Simulation summary

Compound & Method & Remark & Dissociation energy D_0 [eV] \\
\hline
gas-phase dissociation TaMeCl3⁻ → TaCl3 + CH3⁻ & ωB97M-V//ωB97X-D3(BJ) & not checked against measurements; a ground state's spin is unsure; spin-contaminated & 4.21 \\